- MgZn7Se8 [F-43m], Pb on Mg's site, an ordered alloy: DD-RSH-CAM dNN(Pb–Se) at q = +2 2.62 Å, Pb off-site displacement, q = +2 0.03 Å, dNN(Pb–Se) at q = +1 2.73 Å, Pb off-site displacement, q = +1 0.03 Å, dNN(Pb–Se) at q = 0 2.82 Å, Pb off-site displacement, q = 0 0.25 Å